First-principles data

Crystal & Theory & Shortest Cl–Ni bond length between adsorbate and surface [Å] & C–H bond length in the adsorbate [Å] & C–Si bond length in the adsorbate [Å] & Longest silicon-chlorine bond length in the adsorbate [Å] \\
\hline
SiCl₃CH₃ adsorbed on Ni-terminated δ-Ni₂Si(100) (axes b < a < c) & rev-vdW-DF2 & 2.33 & 1.10 & 1.84 & 2.09 \\